DFT results

1. TaCo2 [#227], ε_biax = -1% in the (111) plane: PET-OMat-S (machine-learned potential) strain energy Es 3.448 meV per atom, ⟨σ∥⟩ (tension positive) -4.481 GPa
2. Na2CO3 [C2/m], +0.75% biaxial strain in the (001) plane: r2SCAN strain energy Es 0.497 meV per atom, ⟨σ∥⟩ (tension positive) 0.924 GPa
3. Ti3NbCo8 [#160], +3% (11-20) biaxial strain, out-of-plane dimension fixed: MACE-MPA-0 (machine-learned potential) strain energy Es 28.37 meV per atom, ⟨σ∥⟩ (tension positive) 11.22 GPa
4. Mg2TiGeO6 [#146], ε_biax = -3% in the (0001) plane: rigid-ion Morse (force field) strain energy Es 26.44 meV per atom, ⟨σ∥⟩ (tension positive) -14.35 GPa
5. HfTiO4 [#119], ε_biax = +1% in the (001) plane: PBEsol strain energy Es 2.138 meV per atom, ⟨σ∥⟩ (tension positive) 2.871 GPa
6. alpha-quartz SiO2 [P3121], -1% biaxial strain in the (0001) plane: rev-vdW-DF2 strain energy Es 0.862 meV per atom, ⟨σ∥⟩ (tension positive) -0.997 GPa
7. h-BN, ε_biax = -1% in the (0001) plane: rev-vdW-DF2 strain energy Es 6.389 meV per atom, ⟨σ∥⟩ (tension positive) -11.38 GPa
8. tetragonal Tl2Ba2CuO6, ε_biax = +1.5% in the (100) plane: LDA strain energy Es 3.629 meV per atom, ⟨σ∥⟩ (tension positive) 2.482 GPa
9. ferroelectric orthorhombic ZrO2, ε_biax = +2% in the (001) plane: rigid-ion Morse (force field) strain energy Es 16.99 meV per atom, ⟨σ∥⟩ (tension positive) 11.57 GPa
10. KCdSb [#129], uniaxially strained by +1.5% along [110]: r2SCAN+SOC strain energy Es 0.838 meV per atom, tension-positive uniaxial stress 0.548 GPa
11. BaSiO3 [#38], +2% (001) biaxial strain, out-of-plane dimension fixed: PBEsol (remark: doubtful) strain energy Es 8.221 meV per atom
12. BaSrHf2O6 [#123], ε_biax = -1.5% in the (001) plane: PBEsol strain energy Es 8.807 meV per atom, ⟨σ∥⟩ (tension positive) -6.671 GPa
13. NiAs2O6 [P-31m], +2% biaxial strain in the (0001) plane: MACE-MPA-0 (machine-learned potential) strain energy Es 10.95 meV per atom, ⟨σ∥⟩ (tension positive) 8.274 GPa
14. MgZr2O5 [#63], ε_biax = +1.5% in the (001) plane: PBEsol strain energy Es 5.852 meV per atom, ⟨σ∥⟩ (tension positive) 4.848 GPa
15. SiGe [#25], ε_biax = +3% in the (001) plane: PET-MAD-S 1.6 (machine-learned potential) strain energy Es 14.97 meV per atom, ⟨σ∥⟩ (tension positive) 3.640 GPa
16. kalsilite KAlSiO4 [#159], ε_biax = -1% in the (0001) plane: PET-OMat-S (machine-learned potential) strain energy Es 1.142 meV per atom, ⟨σ∥⟩ (tension positive) -1.247 GPa
17. LuGe2 [#65], ε_biax = +1% in the (100) plane: SevenNet-l3i5 (machine-learned potential) (remark: doubtful: it relaxed to a cell whose proportions differ from the given one's by over 8%) strain energy Es 1.232 meV per atom, ⟨σ∥⟩ (tension positive) 0.962 GPa
18. tetragonal PbTiO3 [#99], ε_biax = +0.8% in the (110) plane: PET-MAD-S 1.6 (machine-learned potential) strain energy Es 0.927 meV per atom, ⟨σ∥⟩ (tension positive) 1.397 GPa
19. VTiCN [#160], uniaxially strained by -1.2% along [0001]: PET-OMAD-S (machine-learned potential) strain energy Es 1.645 meV per atom, tension-positive uniaxial stress -4.743 GPa
20. GaAlAsSb [#160], uniaxially strained by -1% along [0001]: PBEsol strain energy Es 0.910 meV per atom, tension-positive uniaxial stress -1.089 GPa
21. SnSiGe2 [#6], uniaxially strained by +2% along [001], zero transverse strain: PBEsol strain energy Es 3.667 meV per atom, tension-positive uniaxial stress 2.453 GPa
22. Sc4InN5 [I4/mmm], +2% uniaxial strain along [110]: PET-OMat-S+D3(BJ) (machine-learned potential) strain energy Es 4.397 meV per atom, tension-positive uniaxial stress 5.898 GPa
23. MnFe7 [P2/m], +3% biaxial strain in the (001) plane, other dimensions held: PBE (remark: doubtful) strain energy Es 25.71 meV per atom
24. wurtzite InAs [P63mc], -1.5% biaxial strain in the (0001) plane: PBE strain energy Es 4.540 meV per atom, ⟨σ∥⟩ (tension positive) -1.673 GPa